DFT results

Within optB88-vdW//rev-vdW-DF2, SiF2I_ads → SiF2_ads + I_ads on silicon-terminated NiSi2(111) (remark: not checked against measurements) is found to have a surface reaction energy ΔE, each adsorbate in its own cell of 0.04 eV. The reaction [C5H7O2]* + Mo(C6H6)2 → [C5H7O2]Mo(C6H6)* + C6H6 at a full inhibitor layer of acetylacetone (enol) (bound by Hacac → C5H7O2* + ½ H2; 3.4 per nm²) on TiN(100) (clean surface) (1.78 nm² cell) was studied in rev-vdW-DF2//r2SCAN+rVV10 (remark: not checked against measurements; a structure isn't fully relaxed), where its energy of the adsorbed products relative to the separated reactants equals 1.02 eV and its reaction energy to the fully separated products, referenced to the separated reactants equals 1.34 eV. the elementary step CCCCC* + * → CCCC* + C* on Mo(321) was studied in optB88-vdW//rev-vdW-DF2 (remark: not checked against measurements), where its surface reaction energy ΔE, each adsorbate in its own cell equals 0.01 eV. the dissociation of adsorbed O2 into 2 O adatoms on Ru(0001) with C2H5 preadsorbed at 2.9 nm⁻² (1.02 nm² cell) was studied in RPBE//rev-vdW-DF2 (remark: not checked against measurements; an adsorbed state may be short-lived; it may split as it lands; the search may have missed a lower arrangement of the layer), where its surface reaction energy ΔE, each adsorbate in its own cell equals -3.60 eV.